{"compound": "Zn–Al–O glass (28.3 at.% Zn, 17.4 at.% Al and 54.3 at.% O)", "method": "r2SCAN+rVV10", "remark": "a learned potential made the glass", "mass per unit volume [g/cm^3]": 4.410, "Young's modulus of elasticity [GPa]": 97.9, "avg. CN of cations": 4.17, "bond length averaged over all bonds [Å]": 1.903, "energy of formation [eV/atom]": -2.25}